Simulation summary

compound, space group, case, method, remark, result
Ba2OsHO6, No. 8, "La on the Ba site, substituted fraction x = 1/10", HSE12s, not the ground state; doubtful, calculated widest gap near the Fermi level 1.300 eV
BaSrTe2, R-3m, "neutral Cu interstitial, 28-atom cell", MS-PBEl, -, calculated widest gap near the Fermi level 1.829 eV; calculated gap between filled and empty levels 0.000 eV